Computed values

Si(100)-(2×1), with one H on each dimer atom, etch step (*Si)2(*SiH)Si(OCH3) + HF(g) → (*Si)2SiF(OCH3) + *SiH2 (HF breaking the Si-Si dimer bond), 1.18 nm² cell by HSE06-D3(BJ)//r2SCAN+rVV10 (remark: r2SCAN+rVV10 missed its lab check on barriers) → Ea (from the adsorbed state) 1.78 eV, transition-state energy relative to the separated reactants 1.34 eV, Ea (reverse) 2.66 eV
H-terminated Si₀.₅Ge₀.₅(100)-(2×1) with one H per dimer atom, etch step (*GeH)(*Si)2Si(OH) + H2O(g) → (*Si)2Si(OH)2 + *GeH2 (H2O breaking the Si-Ge dimer bond), scission of the 2.47 Å bond at the Si center initially coordinated by one O (1.66 Å), two Si (2.35, 2.36 Å) and one Ge (2.47 Å), 1.22 nm² cell by RPBE//r2SCAN+rVV10 (remark: r2SCAN+rVV10 missed its lab check on barriers; one random arrangement of the alloy) → Ea (from the adsorbed state) 1.37 eV, transition-state energy relative to the separated reactants 1.22 eV, Ea (reverse) 1.57 eV
model SiOCH: methylated a-SiO₂, 2.8 Si-CH₃ nm⁻², 1.4 OH nm⁻², reaction O-H* + Ru(cymene)(chd) → O-Ru(chd)(cymene·H)* (Ru(cymene)(chd) = (1,3-cyclohexadiene)(p-cymene)ruthenium), cell footprint 1.45 nm² by r2SCAN+rVV10 (remark: this method missed its lab check on barriers; a lower path may exist; one patch of a glass that a learned potential made; the slab may have a lower form) → activation barrier relative to the adsorbed state 1.65 eV, transition-state energy relative to the separated reactants 0.72 eV
amorphous Si3N4 with 4.3 F and 4.3 NH per nm², reaction HfCp(NMe2)3 → Hf(C5H5)(NMe2)2* + NMe2* (opening one of the surface's Si-N bonds; HfCp(NMe2)3 = (cyclopentadienyl)tris(dimethylamido)hafnium), 1.16 nm² cell by HSE06-D3(BJ)//r2SCAN+rVV10 (remark: r2SCAN+rVV10 missed its lab check on barriers; a higher saddle may lie on the way; crowded by its periodic images; its edge-sharing tetrahedra may be unusually reactive; one patch of a glass that a learned potential made; the adsorbed molecule has a nearly broken bond; the saddle covers only part of the step; the slab has a lower form) → activation barrier relative to the adsorbed state 0.33 eV